Calculated properties

[r2SCAN] La4CoIr [Cmmm]: bare plasma frequency ωpl = 2.78 eV, vF,rms = 3.54 ×10⁵ m/s, electrical resistivity times electron MFP = 23.7 ×10⁻¹⁶ Ω m², lowest free-carrier plasma energy = 2.50 eV, largest principal plasma frequency = 2.93 eV, figure of merit ρλ along the optimal transport axis = 21.0 ×10⁻¹⁶ Ω m²
[r2SCAN] SrMgGa2Si [Imm2]: bare plasma frequency ωpl = 3.15 eV, vF,rms = 5.59 ×10⁵ m/s, electrical resistivity times electron MFP = 29.7 ×10⁻¹⁶ Ω m², lowest free-carrier plasma energy = 2.62 eV, largest principal plasma frequency = 3.96 eV, figure of merit ρλ along the optimal transport axis = 20.1 ×10⁻¹⁶ Ω m²
[r2SCAN] YRuSi2 [Pnma]: bare plasma frequency ωpl = 2.72 eV, vF,rms = 3.50 ×10⁵ m/s, electrical resistivity times electron MFP = 24.9 ×10⁻¹⁶ Ω m², lowest free-carrier plasma energy = 1.92 eV, largest principal plasma frequency = 3.28 eV, figure of merit ρλ along the optimal transport axis = 17.0 ×10⁻¹⁶ Ω m²
[r2SCAN] Sc10B2Cl15 [P-1]: bare plasma frequency ωpl = 1.11 eV, vF,rms = 1.63 ×10⁵ m/s, electrical resistivity times electron MFP = 69.6 ×10⁻¹⁶ Ω m², lowest free-carrier plasma energy = 0.62 eV, largest principal plasma frequency = 1.45 eV, figure of merit ρλ along the optimal transport axis = 43.6 ×10⁻¹⁶ Ω m²
[r2SCAN] MnFe2Ge2 [Pmma]: bare plasma frequency ωpl = 1.83 eV, vF,rms = 1.94 ×10⁵ m/s, electrical resistivity times electron MFP = 30.8 ×10⁻¹⁶ Ω m², lowest free-carrier plasma energy = 1.65 eV, largest principal plasma frequency = 2.13 eV, figure of merit ρλ along the optimal transport axis = 24.1 ×10⁻¹⁶ Ω m²
[r2SCAN] Ca3Pt2Ag [P4/mmm]: bare plasma frequency ωpl = 5.19 eV, vF,rms = 9.27 ×10⁵ m/s, electrical resistivity times electron MFP = 17.9 ×10⁻¹⁶ Ω m², lowest free-carrier plasma energy = 4.96 eV, largest principal plasma frequency = 5.31 eV, figure of merit ρλ along the optimal transport axis = 17.0 ×10⁻¹⁶ Ω m²
[r2SCAN] Y4NiAu3 [Pmm2]: bare plasma frequency ωpl = 3.82 eV, vF,rms = 4.50 ×10⁵ m/s, electrical resistivity times electron MFP = 16.5 ×10⁻¹⁶ Ω m², lowest free-carrier plasma energy = 2.68 eV, largest principal plasma frequency = 4.38 eV, figure of merit ρλ along the optimal transport axis = 12.8 ×10⁻¹⁶ Ω m²
[r2SCAN] Mg2AgBi [P4/mmm]: bare plasma frequency ωpl = 7.39 eV, vF,rms = 11.5 ×10⁵ m/s, electrical resistivity times electron MFP = 11.0 ×10⁻¹⁶ Ω m², lowest free-carrier plasma energy = 6.83 eV, largest principal plasma frequency = 7.65 eV, figure of merit ρλ along the optimal transport axis = 10.5 ×10⁻¹⁶ Ω m²